Relaxed structures from a DFT study of these cases:
- an O vacancy with added SH near the interface of amorphous HfO2 on amorphous In2O3
- an O vacancy near the interface of amorphous HfO2 on amorphous In2O3

They can include metastable forms and reference structures, such as a clean host or a free molecule. Learned potentials proposed many of the starting structures, and made any amorphous part.

A periodic cell (HHf40In52O157S, charge +5), relaxed in r2SCAN:
251
Lattice="11 0 0 0 11 0 0 0 26.2338" pbc="T T T"
O 10.852 9.456 0.003
Hf 5.771 5.304 0.318
O 9.542 7.13 0.307
Hf 7.707 8.073 0.257
O 5.77 9.342 0.338
O 10.954 4.534 0.465
In 1.863 5.564 0.51
O 4.016 6.218 0.464
O 0.999 0.813 0.555
In 9.764 0.176 0.689
O 7.672 0.878 0.78
O 2.699 3.58 0.973
O 2.711 9.712 1.068
In 4.012 8.133 1.195
In 5.695 0.223 1.448
In 0.723 2.83 1.373
O 3.784 1.218 1.611
O 6.694 6.905 1.559
O 8.64 9.357 1.671
In 10.846 8.262 1.843
O 9.851 1.95 1.957
O 1.735 7.234 1.955
In 7.857 2.821 2.079
O 5.696 4.433 2.109
In 2.104 0.139 2.451
O 6.097 1.88 2.737
In 4.229 2.998 2.674
O 1.052 4.764 2.905
O 0.26 10.102 3.041
O 8.236 4.623 3.177
O 4.36 7.388 3.243
O 1.349 1.936 3.278
In 6.407 5.995 3.395
In 7.543 9.269 3.384
O 5.636 10.167 3.405
In 10.159 5.303 3.533
In 2.403 6.379 3.719
O 10.193 7.411 3.695
In 10.289 1.501 3.989
O 3.567 4.487 4.082
O 8.252 1.998 4.222
O 7.259 7.583 4.449
O 2.768 10.559 4.534
In 1.672 3.556 4.617
In 6.353 0.969 4.693
In 4.232 8.967 4.651
O 4.356 2.006 4.77
O 10.523 3.472 4.885
In 0.85 9.583 4.999
O 7.914 10.449 5.048
O 2.281 8.004 5.176
O 6.362 5.101 5.321
In 8.188 3.743 5.365
O 1.469 5.538 5.585
O 9.243 5.538 5.643
In 9.053 7.567 5.56
O 10.825 0.499 5.703
In 4.779 3.786 5.756
In 3.291 0.831 6.223
O 6.606 2.578 6.296
O 5.265 10.911 6.444
O 2.075 2.617 6.454
O 4.662 7.948 6.479
O 10.41 8.931 6.453
In 9.074 10.606 6.695
In 10.879 4.859 6.824
In 6.088 6.412 6.958
In 2.678 6.734 6.953
O 7.57 8.047 7.136
O 4.27 5.134 7.277
In 0.487 1.698 7.516
O 9.846 3.17 7.598
O 1.971 10.932 7.653
In 5.755 9.323 7.793
In 6.131 1.444 7.979
O 10.234 6.441 8.055
O 4.101 1.875 8.185
O 1.661 5.006 8.218
O 10.249 0.216 8.345
O 7.48 10.81 8.29
O 7.461 5.346 8.413
O 1.762 7.769 8.524
In 0.57 9.456 8.497
In 3.14 3.679 8.704
In 8.537 7.274 8.815
O 5.686 7.471 9.012
In 8.675 3.712 9.28
O 1.533 2.26 9.383
O 6.807 2.673 9.471
In 0.661 6.195 9.548
O 4.633 10.129 9.466
In 2.961 0.498 9.605
O 9.646 8.957 9.592
In 8.881 0.078 9.913
In 6.178 5.633 10.039
O 4.422 4.461 10.268
O 10.31 4.66 10.378
O 1.385 10.247 10.386
O 9.358 2.033 10.616
In 4.899 8.442 10.748
O 7.985 6.946 10.82
In 0.302 2.851 10.98
H 6.176 10.479 11.097
O 3.696 1.734 11.221
In 5.527 2.747 11.214
O 3.097 7.52 11.216
O 0.226 7.19 11.341
O 7.2 4.347 11.558
In 9.37 8.262 11.622
O 6.458 9.664 11.551
O 1.801 4.499 11.709
In 1.596 8.742 11.722
O 5.517 6.649 11.836
O 9.11 10.346 11.893
In 3.629 5.621 12.024
O 6.837 1.373 12.118
In 8.343 2.792 12.476
In 10.952 5.49 12.598
O 0.857 1.581 12.744
In 2.741 2.698 12.812
In 7.331 6.083 12.807
O 10.196 3.644 12.963
O 4.537 3.807 13.101
In 7.361 10.665 13.198
O 9.216 6.929 13.305
O 0.404 9.044 13.448
O 4.366 9.269 13.421
S 3.419 10.545 13.358
In 10.467 10.918 13.388
O 9.163 1.479 13.988
O 3.46 6.387 14.021
O 4.1 0.748 14.153
O 7.209 3.498 14.317
O 1.638 3.777 14.323
O 0.43 6.117 14.534
O 8.832 9.47 14.465
Hf 0.092 2.585 14.632
O 6.172 6.132 14.597
Hf 5.38 4.151 14.969
Hf 10.334 7.816 15.033
Hf 4.592 7.854 14.999
O 6.879 0.323 15.109
O 0.446 0.495 15.2
In 1.883 10.028 15.342
Hf 2.199 5.546 15.434
O 6.429 8.43 15.629
Hf 7.946 2.123 15.685
O 9.638 3.499 15.699
O 1.312 8.084 15.791
O 3.548 3.946 15.929
O 3.883 9.612 16.025
O 9.045 6.355 16.126
Hf 4.935 0.467 16.217
O 5.864 2.467 16.297
Hf 8.08 9.938 16.394
O 3.576 7.008 16.51
O 9.146 0.693 16.595
O 0.864 2.425 16.64
Hf 7.134 6.745 16.566
O 9.943 9.013 16.709
O 5.797 5.17 16.783
Hf 9.362 4.621 17.325
O 1.588 5.071 17.297
O 6.247 10.612 17.413
Hf 0.098 0.758 17.458
O 3.544 1.095 17.452
O 8.049 3.091 17.558
Hf 2.538 3.168 17.622
O 1.441 10.188 17.616
Hf 2.275 8.104 17.678
O 7.753 8.278 17.764
Hf 6.27 3.831 18.134
O 0.477 7.356 18.227
O 7.681 5.521 18.309
O 4.385 3.289 18.568
O 10.556 4.357 18.826
Hf 9.832 8.549 18.801
O 8.484 10.296 18.765
O 1.5 1.589 18.947
O 10.064 1.5 19.061
Hf 6.559 9.629 19.134
O 2.908 6.571 19.246
O 3.185 9.102 19.209
Hf 2.949 0.143 19.397
O 5.791 7.812 19.356
Hf 1.059 5.74 19.456
O 2.13 3.897 19.594
O 9.003 7.182 19.932
O 5.001 10.766 19.851
O 6.083 4.397 20.12
Hf 0.217 2.837 20.182
O 10.503 9.824 20.197
Hf 7.114 6.347 20.271
Hf 8.92 0.521 20.441
Hf 3.972 7.634 20.501
O 7.199 1.743 20.589
Hf 4.086 3.54 20.557
O 0.473 7.309 20.733
O 3.617 1.608 20.819
O 7.193 10.167 21.045
O 0.238 4.793 21.213
O 1.907 10.683 21.175
O 8.416 5.055 21.27
O 9.569 2.39 21.374
O 5.402 6.604 21.449
Hf 5.649 0.698 21.589
Hf 0.8 9.039 21.73
Hf 7.441 3.424 21.867
O 3.183 4.685 21.916
Hf 9.868 6.449 21.904
O 1.085 2.381 21.989
O 7.754 7.49 22.025
O 2.747 8.026 22.012
O 5.361 2.754 22.159
O 9.326 0.028 22.373
O 9.976 8.443 22.644
O 4.242 10.817 22.717
Hf 2.468 0.982 22.81
Hf 8.041 9.478 22.914
Hf 1.312 4.341 23.04
O 6.41 4.756 23.143
O 0.668 6.36 23.201
Hf 10.2 1.692 23.332
Hf 6.379 6.779 23.386
O 6.767 0.292 23.502
O 8.199 2.754 23.564
Hf 4.407 4.346 23.616
O 6.124 8.809 23.614
O 0.799 0.512 23.835
O 2.968 2.767 23.767
O 1.127 8.965 23.816
O 9.263 6.186 23.931
O 4.474 6.399 23.88
O 10.771 3.547 24.046
Hf 2.561 7.242 23.988
O 2.497 5.137 24.512
Hf 4.988 10.223 24.559
Hf 10.452 7.801 24.716
O 3.13 0.39 24.831
O 8.561 8.936 24.803
O 3.477 8.832 24.968
O 9.301 1.051 25.054
Hf 7.375 1.724 25.13
In 9.402 4.651 25.342
O 6.89 6.531 25.342
O 5.031 3.747 25.449
Hf 1.705 10.11 25.511
O 5.467 1 25.616
O 1.253 7.259 25.609
In 3.557 2.176 25.863
O 7.749 3.628 26.228

A periodic cell (HHf40In52O157S, charge +5), relaxed in r2SCAN:
251
Lattice="11 0 0 0 11 0 0 0 26.2338" pbc="T T T"
O 10.893 9.509 0.019
Hf 5.415 5.507 0.15
Hf 7.742 8.218 0.246
O 5.849 9.512 0.245
O 9.521 7.186 0.27
O 1.098 0.85 0.547
O 10.959 4.601 0.521
In 9.816 0.238 0.629
O 3.802 6.528 0.573
In 1.741 5.763 0.744
O 7.728 0.924 0.771
O 2.742 3.723 0.942
O 2.82 9.725 1.105
In 0.809 2.873 1.324
In 5.749 0.38 1.394
In 4.344 8.351 1.433
O 3.823 1.326 1.58
O 8.684 9.416 1.717
O 6.562 7.481 1.837
O 9.946 1.994 1.872
O 5.627 4.698 1.947
In 10.686 8.425 1.947
In 7.97 2.862 1.988
O 1.455 7.379 2.146
In 2.175 0.176 2.449
In 4.251 3.155 2.575
O 6.126 2.093 2.683
O 8.365 4.734 2.864
O 1.161 4.872 2.944
O 0.219 10.278 3.115
O 1.438 2.004 3.246
In 6.658 5.901 3.312
In 7.385 9.057 3.325
O 5.625 10.219 3.257
O 4.188 7.547 3.398
In 10.213 5.32 3.528
O 9.956 7.434 3.704
In 2.338 6.555 3.835
In 10.372 1.442 3.87
O 8.329 2.009 4.126
O 3.65 4.434 4.141
In 6.427 0.943 4.533
O 2.738 10.571 4.471
In 1.733 3.586 4.639
O 7.098 7.473 4.625
O 4.449 1.867 4.807
O 10.585 3.459 4.789
In 4.222 9.023 4.863
O 7.834 10.351 4.969
In 0.844 9.696 5.086
O 6.575 4.854 5.241
O 2.205 8.104 5.401
In 8.415 3.525 5.571
O 1.531 5.55 5.63
O 9.291 5.489 5.645
In 8.997 7.529 5.605
O 10.725 0.537 5.689
In 4.937 3.653 5.693
In 3.28 0.754 6.171
O 6.729 2.291 6.303
O 5.069 10.48 6.34
O 10.327 8.942 6.445
O 2.083 2.561 6.511
O 4.625 7.647 6.537
In 8.952 10.607 6.634
In 6.209 6.26 6.793
In 10.911 4.914 6.888
In 2.711 6.714 7.071
O 7.564 7.904 7.227
O 4.474 4.836 7.349
O 9.759 3.136 7.423
O 1.822 10.752 7.441
In 0.423 1.591 7.49
In 5.692 9.092 7.863
In 6.104 1.25 7.972
O 10.347 6.53 8.116
O 4.069 1.532 8.206
O 1.741 4.938 8.183
O 10.097 0.181 8.286
O 7.361 10.62 8.303
O 7.497 5.219 8.387
In 0.353 9.186 8.398
In 3.113 3.436 8.5
O 1.815 7.69 8.71
In 8.543 7.119 8.918
O 5.641 7.27 9.054
In 8.642 3.526 9.254
In 2.807 0.127 9.366
O 1.6 2.07 9.405
O 6.749 2.543 9.407
O 4.509 9.861 9.518
O 9.559 8.904 9.636
In 0.754 5.963 9.674
In 5.983 5.313 9.816
In 8.833 10.954 9.933
O 10.322 4.425 10.079
O 4.321 4.025 10.242
O 1.147 10.146 10.174
O 9.398 1.899 10.62
In 4.917 8.164 10.826
O 8.033 6.972 10.911
In 0.369 2.852 11.012
H 6.102 10.26 11.204
In 5.619 2.655 11.267
O 0.18 7.062 11.318
O 7.285 4.161 11.377
O 1.642 4.678 11.527
O 3.127 7.358 11.491
In 1.554 8.63 11.481
O 5.512 6.238 11.697
In 9.449 8.259 11.748
O 6.385 9.445 11.658
O 3.485 0.605 11.982
O 6.796 1.158 12.003
In 3.579 5.363 12.034
O 8.979 10.34 11.967
In 8.362 2.624 12.413
In 7.49 5.921 12.613
O 0.853 1.622 12.769
In 0.059 5.553 12.847
S 2.949 10.355 12.765
O 10.139 3.713 12.896
O 4.461 3.519 12.972
O 0.131 8.978 13.158
O 4.146 9.441 13.262
In 7.264 10.505 13.278
In 10.476 10.926 13.348
In 2.804 2.342 13.411
O 9.329 6.869 13.393
O 9.19 1.502 14.007
O 7.01 3.108 14.116
O 3.862 6.001 14.148
O 1.526 3.871 14.23
O 6.785 5.638 14.494
Hf 10.96 2.659 14.625
O 8.802 9.435 14.612
O 0.688 6.344 14.694
O 3.637 1.14 14.849
Hf 5.391 4.163 14.844
Hf 4.237 8.025 14.818
O 6.094 8.09 15.007
O 6.861 0.308 15.15
Hf 10.424 7.991 15.072
O 0.354 0.589 15.178
In 2.172 10.672 15.327
Hf 2.341 5.418 15.531
O 1.347 8.748 15.535
Hf 7.911 2.201 15.693
O 9.537 3.64 15.651
O 3.529 3.782 15.859
O 3.909 9.685 16.122
O 9.144 6.514 16.19
Hf 4.983 0.657 16.324
O 5.88 2.596 16.332
Hf 7.098 6.773 16.256
O 3.321 7.095 16.392
Hf 8.174 10.074 16.508
O 9.15 0.849 16.641
O 0.841 2.494 16.605
O 5.657 5.32 16.622
O 9.984 9.087 16.876
Hf 9.317 4.781 17.331
O 7.241 8.453 17.349
O 1.743 5.019 17.385
Hf 2.265 8.47 17.43
Hf 0.059 0.868 17.48
O 8.001 3.244 17.539
O 6.385 10.915 17.55
O 3.635 1.143 17.687
Hf 2.546 3.092 17.695
O 1.51 10.421 17.657
Hf 6.223 4.042 18.039
O 0.712 7.42 18.086
O 7.584 5.679 18.184
O 4.371 3.479 18.527
O 10.58 4.483 18.782
O 8.57 10.158 18.776
Hf 10.12 8.596 18.948
O 1.45 1.636 18.966
O 10.011 1.602 19.05
Hf 6.566 9.64 19.087
O 3.074 9.04 19.219
Hf 2.926 0.133 19.439
Hf 1.223 5.792 19.389
O 5.79 7.841 19.428
O 2.112 3.862 19.636
O 3.14 6.298 19.571
O 8.909 7.334 19.781
O 4.955 10.652 19.902
O 6.107 4.494 20.085
Hf 0.193 2.944 20.171
Hf 7.092 6.428 20.266
O 10.619 9.99 20.266
Hf 8.921 0.556 20.421
Hf 4.097 3.635 20.52
O 7.206 1.772 20.559
O 0.389 7.469 20.567
Hf 4.021 7.663 20.575
O 3.67 1.666 20.752
O 7.223 10.207 20.997
O 0.297 4.923 21.173
O 8.457 5.133 21.216
O 1.964 10.717 21.248
O 9.559 2.479 21.348
Hf 5.644 0.741 21.536
O 5.455 6.674 21.604
Hf 7.482 3.469 21.798
Hf 0.874 9.086 21.797
O 3.205 4.711 21.935
Hf 9.866 6.534 21.873
O 1.073 2.458 21.991
O 7.818 7.556 21.994
O 5.384 2.833 22.109
O 2.729 7.99 22.083
O 9.315 0.118 22.35
O 10.008 8.532 22.642
O 4.257 10.902 22.711
Hf 2.478 1.054 22.834
Hf 8.038 9.557 22.886
Hf 1.312 4.437 23.026
O 6.501 4.769 23.16
O 0.559 6.437 23.219
Hf 10.224 1.771 23.296
O 6.773 0.292 23.446
O 8.206 2.735 23.477
Hf 6.599 6.762 23.472
Hf 4.457 4.385 23.55
O 6.183 8.793 23.644
O 0.813 0.567 23.815
O 3 2.821 23.781
O 9.095 6.288 23.902
O 1.165 9.003 23.865
O 10.758 3.646 24.038
Hf 2.646 7.288 24.09
O 4.674 6.361 24.167
O 2.536 5.225 24.429
Hf 5.049 10.286 24.523
Hf 10.467 7.88 24.714
O 3.156 0.428 24.842
O 8.591 9.045 24.806
O 3.544 8.904 24.931
O 9.345 1.081 25.009
Hf 7.438 1.788 25.091
O 4.999 3.821 25.435
In 9.425 4.776 25.366
O 5.51 1.11 25.555
O 6.901 6.585 25.554
O 1.258 7.301 25.618
Hf 1.796 10.114 25.569
In 3.56 2.235 25.836
O 7.891 3.561 26.133

A periodic cell (HHf40In52O157S, charge +6, net moment 1 μB), relaxed in r2SCAN:
251
Lattice="11 0 0 0 11 0 0 0 26.2338" pbc="T T T"
O 10.859 9.469 0.029
Hf 7.722 8.139 0.21
Hf 5.595 5.431 0.292
O 9.515 7.142 0.284
O 5.837 9.465 0.269
O 10.983 4.545 0.508
In 1.851 5.603 0.493
In 9.781 0.198 0.62
O 1.069 0.771 0.568
O 3.899 6.382 0.572
O 7.717 0.903 0.76
O 2.73 3.619 0.971
O 2.694 9.541 1.18
In 0.776 2.785 1.268
In 4.346 8.266 1.341
In 5.763 0.32 1.409
O 3.816 1.221 1.592
O 6.521 7.223 1.677
O 8.638 9.36 1.694
O 9.915 1.946 1.885
In 10.661 8.371 1.911
In 7.942 2.844 2.02
O 5.668 4.549 2.062
O 1.465 7.179 2.081
In 2.15 0.129 2.45
In 4.234 3.037 2.633
O 6.132 1.992 2.705
O 8.364 4.715 2.898
O 1.17 5.03 2.915
O 0.229 10.191 3.095
O 1.438 2.021 3.22
O 4.241 7.535 3.349
In 7.443 9.111 3.346
O 5.639 10.174 3.288
In 6.653 5.885 3.354
In 10.203 5.325 3.543
O 10.031 7.437 3.712
In 10.361 1.46 3.885
In 2.482 6.479 3.861
O 3.621 4.448 4.123
O 8.321 2.027 4.171
O 2.741 10.566 4.471
In 6.409 0.933 4.586
O 7.166 7.502 4.555
O 10.606 3.48 4.723
In 1.726 3.578 4.652
O 4.412 1.911 4.768
In 4.255 9.034 4.816
O 7.868 10.382 4.979
In 0.857 9.652 5.07
O 6.561 4.901 5.292
O 2.25 8.066 5.34
In 8.394 3.553 5.59
O 1.538 5.528 5.639
In 9.015 7.524 5.611
O 10.76 0.528 5.672
In 4.922 3.679 5.699
O 9.313 5.488 5.656
In 3.283 0.759 6.166
O 6.676 2.333 6.311
O 5.109 10.538 6.297
O 10.348 8.938 6.442
O 2.086 2.559 6.503
O 4.657 7.692 6.509
In 8.989 10.613 6.641
In 10.927 4.925 6.923
In 6.179 6.256 6.897
In 2.745 6.696 7.064
O 7.577 7.9 7.214
O 4.409 4.89 7.314
O 9.762 3.134 7.388
O 1.844 10.752 7.442
In 0.449 1.586 7.496
In 5.719 9.121 7.832
In 6.11 1.268 7.994
O 10.377 6.561 8.12
O 4.074 1.557 8.199
O 1.74 4.927 8.197
O 10.122 0.189 8.29
O 7.381 10.637 8.284
O 7.51 5.222 8.406
In 0.378 9.174 8.401
In 3.129 3.455 8.534
O 1.847 7.685 8.675
In 8.57 7.131 8.914
O 5.642 7.267 9.032
In 8.662 3.519 9.241
In 2.818 0.136 9.371
O 1.616 2.073 9.412
O 6.774 2.545 9.427
O 4.539 9.886 9.481
O 9.563 8.916 9.634
In 0.793 5.98 9.691
In 6.065 5.366 9.913
In 8.845 10.966 9.934
O 10.346 4.424 10.034
O 4.362 4.072 10.242
O 1.168 10.132 10.165
O 9.404 1.911 10.62
In 4.902 8.192 10.801
O 8.034 6.949 10.9
In 0.373 2.866 11.015
H 6.116 10.273 11.18
In 5.618 2.675 11.28
O 0.174 7.074 11.32
O 7.274 4.187 11.413
O 3.11 7.362 11.425
O 1.649 4.695 11.522
In 1.545 8.648 11.52
O 6.388 9.456 11.637
O 5.517 6.306 11.746
In 9.437 8.269 11.742
O 3.482 0.608 11.969
O 6.794 1.173 12.003
In 3.586 5.392 12.038
O 8.971 10.349 11.965
In 8.36 2.637 12.414
In 7.497 5.949 12.655
O 0.852 1.637 12.772
S 2.953 10.369 12.77
O 10.138 3.732 12.882
In 0.066 5.567 12.856
O 4.453 3.543 12.973
O 0.116 8.991 13.159
O 4.151 9.444 13.247
In 7.247 10.515 13.273
In 2.797 2.366 13.409
O 9.324 6.89 13.395
In 10.453 10.935 13.367
O 9.186 1.524 14.009
O 6.998 3.121 14.117
O 3.848 6.028 14.148
O 1.517 3.899 14.227
O 6.779 5.649 14.522
Hf 10.957 2.679 14.624
O 8.8 9.463 14.607
O 0.68 6.366 14.701
O 3.638 1.165 14.842
Hf 4.242 8.044 14.822
Hf 5.383 4.174 14.855
O 6.1 8.109 15.022
O 6.853 0.322 15.147
Hf 10.413 8.008 15.078
O 0.346 0.613 15.179
In 2.166 10.704 15.328
Hf 2.335 5.439 15.535
O 1.333 8.777 15.524
O 9.53 3.659 15.645
Hf 7.905 2.219 15.692
O 3.519 3.801 15.864
O 3.902 9.709 16.109
O 9.134 6.528 16.197
Hf 4.976 0.671 16.321
O 5.873 2.611 16.338
Hf 7.088 6.786 16.279
O 3.312 7.119 16.391
Hf 8.165 10.093 16.504
O 9.141 0.866 16.643
O 0.834 2.518 16.606
O 5.643 5.332 16.64
O 9.976 9.106 16.875
Hf 9.315 4.791 17.33
O 1.737 5.038 17.392
Hf 2.239 8.493 17.411
O 7.256 8.471 17.359
Hf 0.048 0.893 17.48
O 7.998 3.258 17.538
O 1.497 10.45 17.648
O 6.375 10.928 17.551
O 3.628 1.161 17.686
Hf 2.539 3.114 17.704
Hf 6.214 4.045 18.046
O 0.697 7.434 18.078
O 7.58 5.687 18.192
O 4.36 3.495 18.543
O 10.573 4.492 18.788
O 8.564 10.178 18.785
Hf 10.107 8.61 18.944
O 1.442 1.659 18.969
O 10.001 1.615 19.061
Hf 6.564 9.657 19.088
O 3.058 9.067 19.192
Hf 2.918 0.157 19.434
Hf 1.211 5.806 19.386
O 5.792 7.855 19.396
O 3.127 6.307 19.575
O 2.103 3.882 19.654
O 8.909 7.345 19.795
O 4.941 10.649 19.919
O 6.108 4.49 20.094
Hf 0.182 2.957 20.178
Hf 7.093 6.432 20.245
O 10.614 10 20.266
Hf 8.913 0.566 20.432
Hf 4.088 3.66 20.538
Hf 4.011 7.703 20.526
O 7.197 1.782 20.582
O 0.385 7.477 20.558
O 3.68 1.684 20.747
O 7.215 10.216 21.011
O 0.275 4.925 21.188
O 8.446 5.141 21.22
O 1.955 10.743 21.249
O 9.554 2.482 21.365
Hf 5.63 0.755 21.538
O 5.438 6.681 21.535
Hf 7.466 3.486 21.814
Hf 0.865 9.102 21.78
Hf 9.869 6.533 21.867
O 1.075 2.468 22.001
O 3.189 4.709 21.986
O 7.805 7.548 22.015
O 2.74 8.055 22.047
O 5.372 2.842 22.134
O 9.308 0.116 22.363
O 10.007 8.525 22.64
O 4.247 10.929 22.736
Hf 2.455 1.053 22.852
Hf 8.037 9.551 22.887
Hf 1.309 4.434 23.027
O 6.468 4.787 23.164
O 0.661 6.471 23.175
Hf 10.217 1.776 23.3
Hf 6.463 6.799 23.402
O 6.773 0.311 23.478
O 8.202 2.774 23.509
Hf 4.454 4.37 23.598
O 6.157 8.827 23.631
O 0.795 0.575 23.827
O 3.009 2.801 23.817
O 9.245 6.256 23.91
O 1.155 9.018 23.855
O 4.555 6.4 24.006
Hf 2.622 7.289 24.02
O 10.769 3.639 24.05
O 2.481 5.203 24.525
Hf 5.026 10.293 24.524
Hf 10.47 7.857 24.698
O 8.585 9.008 24.802
O 3.13 0.387 24.889
O 9.338 1.103 25.024
O 3.535 8.874 24.956
Hf 7.423 1.781 25.089
In 9.418 4.74 25.371
O 6.894 6.555 25.432
O 5.008 3.839 25.485
O 5.498 1.095 25.579
O 1.276 7.327 25.629
Hf 1.781 10.047 25.584
In 3.591 2.2 25.851
O 7.834 3.598 26.176

A periodic cell (HHf40In52O157S, charge +4, net moment 1 μB), relaxed in r2SCAN:
251
Lattice="11 0 0 0 11 0 0 0 26.2338" pbc="T T T"
O 10.855 9.468 0.007
Hf 7.723 8.086 0.239
Hf 5.754 5.337 0.334
O 9.542 7.111 0.262
O 5.8 9.369 0.327
O 0.009 4.541 0.455
In 1.875 5.607 0.491
O 4.013 6.258 0.49
O 1.03 0.821 0.576
In 9.803 0.204 0.671
O 7.71 0.884 0.786
O 2.747 3.605 0.985
O 2.72 9.687 1.076
In 4.104 8.178 1.218
In 0.773 2.858 1.406
In 5.739 0.242 1.45
O 3.816 1.215 1.621
O 6.685 6.971 1.601
O 8.662 9.322 1.683
In 10.807 8.268 1.858
O 9.896 1.956 1.957
O 1.638 7.201 1.975
In 7.909 2.818 2.082
O 5.744 4.442 2.112
In 2.128 0.128 2.451
O 6.137 1.896 2.749
In 4.259 3.004 2.67
O 1.106 4.723 2.93
O 8.378 4.646 3.023
O 0.258 10.115 3.054
O 4.285 7.466 3.237
O 1.398 1.926 3.296
In 6.665 5.877 3.389
In 7.537 9.178 3.38
O 5.673 10.152 3.379
In 10.237 5.283 3.595
In 2.426 6.395 3.719
O 10.161 7.409 3.726
In 10.333 1.471 3.971
O 3.622 4.467 4.099
O 8.297 2.01 4.244
O 7.251 7.528 4.513
O 2.77 10.544 4.521
In 6.392 0.928 4.676
In 1.731 3.541 4.651
In 4.251 8.977 4.691
O 4.386 1.951 4.786
O 10.589 3.43 4.907
In 0.86 9.567 5.005
O 7.936 10.404 5.02
O 2.282 8.005 5.225
O 6.516 4.973 5.329
In 8.352 3.584 5.614
O 1.495 5.529 5.579
In 9.072 7.526 5.613
O 10.826 0.474 5.699
In 4.879 3.731 5.719
O 9.29 5.493 5.655
In 3.299 0.769 6.227
O 6.639 2.442 6.341
O 5.236 10.754 6.384
O 2.104 2.578 6.497
O 4.689 7.834 6.457
O 10.424 8.911 6.47
In 9.068 10.571 6.684
In 10.919 4.87 6.879
In 6.147 6.329 6.927
In 2.715 6.707 6.971
O 7.603 7.954 7.2
O 4.327 5.034 7.255
In 0.479 1.638 7.505
O 9.723 3.133 7.47
O 1.94 10.854 7.625
In 5.754 9.207 7.797
In 6.11 1.305 7.993
O 10.335 6.479 8.093
O 4.093 1.722 8.205
O 1.692 4.956 8.174
O 10.224 0.188 8.326
O 7.465 10.705 8.278
O 7.482 5.27 8.417
In 0.537 9.338 8.481
In 3.129 3.565 8.589
O 1.829 7.705 8.588
In 8.598 7.177 8.893
O 5.624 7.335 8.986
In 8.639 3.591 9.277
O 1.521 2.213 9.363
O 4.614 10.005 9.443
O 6.782 2.534 9.486
In 2.922 0.394 9.596
In 0.765 6.049 9.647
O 9.641 8.944 9.623
In 8.875 0.027 9.902
In 6.11 5.49 9.981
O 4.369 4.288 10.219
O 10.268 4.545 10.19
O 1.326 10.189 10.352
O 9.385 1.963 10.638
In 4.854 8.284 10.722
O 7.948 7.01 10.869
In 0.352 2.908 11
H 6.03 10.377 11.13
In 5.441 2.627 11.197
O 3.627 1.539 11.307
O 0.155 7.133 11.307
O 3.059 7.384 11.304
O 7.224 4.304 11.468
O 1.641 4.735 11.524
O 6.29 9.594 11.647
In 9.386 8.278 11.699
In 1.541 8.66 11.678
O 5.471 6.459 11.772
O 8.95 10.362 11.905
In 3.584 5.442 12.028
O 6.766 1.371 12.191
In 8.317 2.78 12.422
O 0.834 1.586 12.712
In 7.365 6.037 12.744
In 10.982 5.566 12.752
S 3.484 10.044 12.82
O 10.171 3.702 12.916
O 4.512 3.657 13.04
In 2.869 2.308 13.127
O 0.061 9.011 13.181
In 7.266 10.635 13.224
In 10.423 10.988 13.268
O 9.237 6.88 13.356
O 4.364 8.881 13.434
O 9.13 1.544 13.969
O 1.602 3.789 14.205
O 3.776 5.98 14.196
O 7.145 3.611 14.279
O 8.719 9.456 14.539
Hf 0.033 2.615 14.594
O 6.32 6.242 14.572
O 0.602 6.322 14.615
O 3.595 1.053 14.667
Hf 5.296 4.307 14.888
Hf 10.366 8.016 15.032
O 6.802 0.395 15.113
O 0.361 0.525 15.104
Hf 4.593 7.77 15.11
In 2.151 10.513 15.114
Hf 2.231 5.401 15.49
O 1.249 8.675 15.535
Hf 7.886 2.236 15.643
O 9.628 3.58 15.672
O 6.321 8.475 15.787
O 3.528 3.837 15.933
O 3.858 9.629 16.027
Hf 4.918 0.615 16.249
O 9.157 6.454 16.18
O 5.846 2.576 16.299
Hf 8.049 10.036 16.444
Hf 7.212 6.811 16.539
O 3.276 7.041 16.456
O 9.073 0.806 16.571
O 0.855 2.404 16.583
O 5.706 5.348 16.729
O 9.977 9.213 16.77
Hf 9.374 4.688 17.321
O 1.595 4.984 17.34
Hf 0.007 0.793 17.428
Hf 2.145 8.449 17.404
O 8.005 3.202 17.509
O 6.237 10.693 17.468
O 3.619 1.131 17.634
O 1.488 10.411 17.624
Hf 2.515 3.089 17.689
O 7.813 8.34 17.76
Hf 6.218 3.97 18.06
O 0.566 7.427 18.084
O 7.659 5.596 18.264
O 4.359 3.429 18.545
O 10.552 4.413 18.827
Hf 9.866 8.587 18.807
O 8.49 10.343 18.777
O 1.442 1.615 18.949
O 10.016 1.572 19.043
O 3.042 9.048 19.147
Hf 6.56 9.64 19.134
O 5.798 7.807 19.29
Hf 2.893 0.125 19.4
Hf 1.155 5.784 19.395
O 3.07 6.307 19.496
O 2.097 3.858 19.63
O 8.983 7.226 19.916
O 4.924 10.612 19.933
O 6.093 4.445 20.093
Hf 0.195 2.894 20.177
O 10.529 9.886 20.175
Hf 7.103 6.386 20.268
Hf 8.908 0.566 20.437
Hf 4.079 3.606 20.541
Hf 3.984 7.679 20.456
O 7.176 1.756 20.584
O 0.449 7.375 20.606
O 3.659 1.639 20.752
O 7.197 10.193 21.04
O 0.263 4.857 21.191
O 1.898 10.728 21.207
O 8.42 5.087 21.252
O 9.549 2.441 21.37
O 5.425 6.691 21.462
Hf 5.617 0.717 21.565
Hf 0.823 9.055 21.703
Hf 7.434 3.451 21.843
Hf 9.876 6.482 21.854
O 1.069 2.419 22.001
O 3.177 4.674 21.958
O 7.771 7.523 22.026
O 2.748 8.06 21.988
O 5.351 2.795 22.146
O 9.327 0.07 22.369
O 9.994 8.48 22.61
O 4.227 10.879 22.739
Hf 2.446 1.023 22.84
Hf 8.043 9.515 22.902
Hf 1.306 4.392 23.029
O 6.416 4.786 23.127
O 0.687 6.432 23.151
Hf 10.197 1.745 23.325
Hf 6.393 6.806 23.382
O 6.757 0.31 23.494
O 8.179 2.756 23.537
Hf 4.416 4.363 23.616
O 6.139 8.832 23.629
O 2.977 2.785 23.803
O 1.14 9.017 23.794
O 0.795 0.57 23.869
O 9.285 6.222 23.903
O 4.488 6.417 23.888
O 10.749 3.611 24.029
Hf 2.583 7.283 23.961
O 2.487 5.18 24.511
Hf 5.005 10.266 24.549
Hf 10.467 7.836 24.678
O 8.579 8.964 24.793
O 3.135 0.405 24.864
O 3.5 8.859 24.948
O 9.314 1.088 25.05
Hf 7.397 1.763 25.13
In 9.425 4.732 25.378
O 6.893 6.538 25.359
O 5.045 3.784 25.462
Hf 1.726 10.103 25.524
O 5.492 1.033 25.626
O 1.269 7.312 25.58
In 3.575 2.192 25.874
O 7.792 3.632 26.214
